Simulation summary

O12 W2 Y5 in C2/m / r²SCAN+U+rVV10 / shear modulus G: 80 GPa / Young modulus: 208 GPa
MgBe2Te3 in Cc / r²SCAN / shear modulus G: 27 GPa / Young modulus: 69 GPa
Al8 F48 Sc7 W1 in R-3 / r²SCAN / shear modulus G: 36 GPa / Young modulus: 75 GPa
C2 Nb5 in C2/c / DFT-LDA / shear modulus G: 78 GPa / Young modulus: 210 GPa
As2Te2S in R-3m / r²SCAN+D4 / shear modulus G: 22 GPa / Young modulus: 54 GPa
AgZn2GaSe4 in I-42m / r²SCAN+rVV10 / shear modulus G: 23 GPa / Young modulus: 62 GPa
As1 Sb1 Se3 in P21/c / r²SCAN+D4 / shear modulus G: 12 GPa / Young modulus: 30 GPa
Zr5Ga6 in Cmmm / r²SCAN / shear modulus G: 76 GPa / Young modulus: 188 GPa